Relaxed structures from a DFT study of interstitial Cr in InAl3As4 (P-43m)

They can include metastable forms and reference structures, such as a clean host or a free molecule. Learned potentials proposed many of the starting structures, and made any amorphous part.

A periodic cell (Al18As24CrIn6, net moment 4 μB), relaxed in DD-RSH-CAM:
49
Lattice="-5.7807 -5.7807 5.7807 -5.7807 5.7807 5.7807 -5.7807 0 -11.5614" pbc="T T T"
As -7.3 -1.518 -10.039
As -7.288 1.474 -7.287
Al -8.671 -2.865 -5.781
In -5.765 0.003 -5.781
Al -8.672 2.811 -5.782
As -7.272 -1.499 -4.28
As -10.058 1.473 -4.275
As -10.095 -4.242 -4.232
Al -11.618 -2.872 -2.857
Al -5.772 -2.874 -2.896
Al -8.648 0.005 -2.889
Al -2.893 -0.01 -2.892
Al -11.507 2.908 -2.927
Al -5.731 2.852 -2.862
As -7.258 -4.257 -1.501
As -10.037 -1.522 -1.53
As -4.265 -1.503 -1.506
As -13.029 1.54 -1.549
As -7.274 1.502 -1.5
As -10.043 4.281 -1.507
Al -8.665 -2.887 -0.008
Cr -14.451 -0.018 -0.003
In -11.459 0.016 -0.003
In -5.779 -0.023 -0.006
In -0.097 0.019 -0.008
Al -8.656 2.901 -0.014
As -10.038 -4.281 1.493
As -13.027 -1.551 1.53
As -7.294 -1.5 1.501
As -10.027 1.532 1.515
As -4.285 1.501 1.493
As -7.29 4.288 1.499
Al -5.788 -2.873 2.889
Al -14.428 0.025 2.932
Al -8.667 -0.009 2.887
Al -2.912 0.005 2.883
Al -5.829 2.852 2.855
As -4.31 4.229 4.243
As -7.313 -4.248 4.258
As -10.049 -1.496 4.276
As -4.284 -1.503 4.273
As -7.302 1.5 4.283
Al -8.683 -2.88 5.789
In -11.558 -0.012 5.776
In -5.791 0.003 5.769
Al -8.674 2.894 5.784
As -7.295 -1.497 7.279
As -10.081 1.524 7.276
Al -8.693 0.025 8.624

A periodic cell (Al18As24CrIn6, charge -1, net moment 3 μB), relaxed in DD-RSH-CAM:
49
Lattice="-5.7807 -5.7807 5.7807 -5.7807 5.7807 5.7807 -5.7807 0 -11.5614" pbc="T T T"
As -7.287 1.484 -7.284
Al -8.67 -2.846 -5.782
In -5.77 -0.011 -5.788
Al -8.67 2.843 -5.783
As -7.273 -1.501 -4.273
As -10.057 1.484 -4.282
As -10.101 -4.232 -4.239
Al -11.619 -2.854 -2.859
Al -8.657 0.003 -2.899
Al -2.89 0.001 -2.894
Al -5.727 2.845 -2.863
Al -11.506 2.926 -2.927
As -7.268 -4.262 -1.507
As -10.027 -1.526 -1.531
As -4.266 -1.503 -1.512
As -13.02 1.549 -1.544
As -7.281 1.501 -1.507
As -10.032 4.279 -1.507
Al -8.658 -2.894 -0.002
Cr -14.45 0.005 -0.005
In -11.467 -0.007 -0.005
In -5.777 -0.009 -0.007
In -0.089 -0.004 -0.008
Al -8.652 2.893 -0.008
As -10.04 -4.286 1.488
As -13.026 -1.548 1.542
As -7.29 -1.499 1.503
As -1.528 -1.521 1.523
As -10.033 1.528 1.511
As -4.28 1.501 1.503
As -7.289 4.288 1.499
Al -5.79 -2.884 2.887
Al -14.438 0.016 2.916
Al -8.668 0.002 2.886
Al -2.904 0.002 2.892
Al -5.835 2.845 2.857
Al -11.553 2.896 2.887
As -4.312 4.229 4.232
As -7.31 -4.252 4.265
As -10.048 -1.495 4.274
As -4.284 -1.505 4.266
As -7.303 1.496 4.29
Al -8.688 -2.888 5.785
In -11.558 0.001 5.776
In -5.787 -0.011 5.776
Al -8.682 2.888 5.782
As -7.307 -1.499 7.28
As -10.072 1.518 7.284
Al -8.682 0.014 8.642

A periodic cell (Al18As24CrIn6, charge +4, net moment 2 μB), relaxed in DD-RSH-CAM:
49
Lattice="-5.7807 -5.7807 5.7807 -5.7807 5.7807 5.7807 -5.7807 0 -11.5614" pbc="T T T"
As -7.283 1.46 -7.32
Al -8.686 -2.78 -5.793
In -5.787 -0.005 -5.77
Al -8.683 2.753 -5.798
As -10.054 -4.3 -4.278
As -7.27 -1.509 -4.274
As -10.082 1.459 -4.268
Al -11.65 -2.851 -2.873
Al -8.642 -0.014 -2.907
Al -2.923 -0.021 -2.908
Al -11.492 2.935 -2.94
Al -5.679 2.828 -2.832
As -10.015 -1.569 -1.574
As -7.269 -4.27 -1.504
As -4.283 -1.508 -1.519
As -13.098 1.487 -1.529
As -7.306 1.537 -1.529
As -10.08 4.256 -1.473
Al -8.653 -2.905 -0.003
Cr -14.466 -0.025 -0.015
In -11.378 -0.027 -0.029
In -5.79 -0.022 -0.023
In -0.203 -0.035 -0.011
Al -8.668 2.893 -0.002
As -10.051 -4.273 1.476
As -13.073 -1.543 1.508
As -7.292 -1.503 1.486
As -10.031 1.519 1.518
As -4.275 1.536 1.502
As -7.313 4.3 1.48
Al -5.905 2.828 2.797
Al -5.807 -2.903 2.859
Al -8.657 -0.024 2.877
Al -2.94 -0.014 2.881
Al -11.56 2.88 2.89
Al -14.458 -0.019 3.01
As -7.334 -4.262 4.234
As -4.316 -1.512 4.243
As -4.297 4.237 4.244
As -10.049 -1.486 4.267
As -7.313 1.51 4.275
In -5.795 -0.005 5.737
Al -8.693 -2.888 5.752
In -11.571 -0.03 5.76
Al -8.709 2.875 5.76
As -7.284 -1.521 7.226
As -10.099 1.508 7.254
As -7.349 4.215 7.327
Al -8.69 -0.015 8.521

A periodic cell (Al18As24CrIn6, charge -2, net moment 2 μB), relaxed in DD-RSH-CAM with forces of up to 0.17 eV/Å left:
49
Lattice="-5.7807 -5.7807 5.7807 -5.7807 5.7807 5.7807 -5.7807 0 -11.5614" pbc="T T T"
Al -8.673 0.021 -8.66
As -7.317 1.529 -7.265
Al -8.668 -2.868 -5.783
In -11.535 0.027 -5.79
In -5.8 0.025 -5.782
Al -8.672 3.005 -5.787
As -10.081 -4.27 -4.261
As -13.028 -1.485 -4.266
As -7.286 -1.496 -4.274
As -10.024 1.53 -4.301
Al -5.781 -2.887 -2.903
Al -8.665 0.027 -2.907
Al -2.887 0.005 -2.902
Al -11.533 2.897 -2.937
Al -11.588 -2.88 -2.847
As -7.268 -4.255 -1.492
As -10.012 -1.521 -1.519
As -4.274 -1.498 -1.527
As -13.04 1.511 -1.524
As -7.278 1.507 -1.501
As -10.091 4.29 -1.52
Al -8.652 -2.887 0.014
Cr -14.447 -0.138 -0.016
In -11.506 -0.073 0.037
In -5.777 -0.011 -0.005
Al -8.72 2.884 -0.049
As -7.366 4.283 1.429
As -10.046 -4.274 1.506
As -7.285 -1.493 1.52
As -1.544 -1.524 1.514
As -10.054 1.509 1.504
As -4.278 1.504 1.498
As -12.967 -1.562 1.689
Al -5.89 2.876 2.777
Al -5.781 -2.884 2.897
Al -14.422 0 2.935
Al -8.674 0.007 2.897
Al -11.448 -2.902 2.996
As -4.38 4.225 4.083
As -7.289 -4.271 4.273
As -9.97 -1.498 4.348
As -4.271 -1.5 4.269
As -7.295 1.507 4.27
In -5.835 5.712 5.739
Al -8.619 -2.894 5.829
In -11.559 -0.016 5.776
Al -8.687 2.893 5.763
As -10.076 1.528 7.267
Al -8.702 0.002 8.617

A periodic cell (Al18As24CrIn6, charge -2, net moment 4 μB), relaxed in DD-RSH-CAM:
49
Lattice="-5.7807 -5.7807 5.7807 -5.7807 5.7807 5.7807 -5.7807 0 -11.5614" pbc="T T T"
Al -8.673 -0.003 -8.662
As -7.285 1.491 -7.28
Al -8.669 -2.842 -5.784
In -5.773 -0.019 -5.796
Al -8.67 2.869 -5.784
As -7.274 -1.497 -4.271
As -10.056 1.49 -4.287
As -10.108 -4.211 -4.242
Al -11.628 -2.822 -2.851
Al -8.669 -0.002 -2.902
Al -2.881 0.009 -2.893
Al -11.496 2.955 -2.936
Al -5.71 2.811 -2.843
As -7.27 -4.262 -1.511
As -10.033 -1.518 -1.517
As -4.263 -1.501 -1.512
As -7.287 1.491 -1.5
As -13.012 1.566 -1.544
As -10.019 4.293 -1.512
Al -8.653 -2.899 0.001
Cr -14.449 -0.023 -0.004
In -11.482 -0.011 0.003
In -5.775 0.001 -0.011
In -0.072 -0.009 -0.01
Al -8.649 2.89 -0.005
As -10.033 -4.297 1.485
As -7.287 -1.494 1.498
As -1.526 -1.514 1.512
As -10.038 1.531 1.51
As -4.278 1.488 1.496
As -7.283 4.282 1.493
As -13.013 -1.566 1.557
Al -5.851 2.812 2.836
Al -5.798 -2.887 2.882
Al -14.439 0.017 2.886
Al -8.673 0.01 2.883
Al -11.547 2.895 2.893
As -4.327 4.212 4.22
As -7.305 -4.251 4.27
As -10.049 -1.501 4.276
As -4.287 -1.502 4.264
As -7.309 1.485 4.292
Al -8.693 -2.892 5.783
In -11.556 0.014 5.773
In -5.785 -0.019 5.785
Al -8.686 2.881 5.779
As -7.322 -1.484 7.286
As -10.074 1.519 7.29
Al -8.684 0.016 8.672
